We ran r²SCAN on ordered In1.5Al0.5Se3 in R3 (in the unit cell of In3AlS6) (remark: without LO-TO splitting) and found that its highest-frequency Γ mode without LO–TO splitting is 352 1/cm.
When ordered GaP0.8Sb0.2 in Cm is calculated with r²SCAN (remark: without LO-TO splitting), the highest-frequency Γ mode without LO–TO splitting is 378 1/cm.
We ran GGA-PBEsol on B2PN in I-42d (remark: without LO-TO splitting) and found that its highest-frequency Γ mode without LO–TO splitting is 924 1/cm.
We ran GFN1-xTB (tight binding) on PbSe2 in I4/mcm (+1.5% uniaxial strain along [100]) (remark: without LO-TO splitting) and found that its highest-frequency Γ mode without LO–TO splitting is 299 1/cm.
When Cs2PbCl2At2 in I4/mmm (at 3 GPa) is calculated with HSE12s (remark: without LO-TO splitting), the highest-frequency Γ mode without LO–TO splitting is 180 1/cm.
We ran r²SCAN on VNbO5 in Pmn21 (remark: without LO-TO splitting) and found that its highest-frequency Γ mode without LO–TO splitting is 993 1/cm.
When LiTa2 in P21/m (external pressure of 20 GPa) is calculated with r²SCAN (remark: without LO-TO splitting), the highest-frequency Γ mode without LO–TO splitting is 553 1/cm.
We ran r²SCAN on orthorhombic Cu2GeSe3 in Imm2 (-0.5% biaxial strain in the (001) plane) (remark: without LO-TO splitting) and found that its highest-frequency Γ mode without LO–TO splitting is 272 1/cm.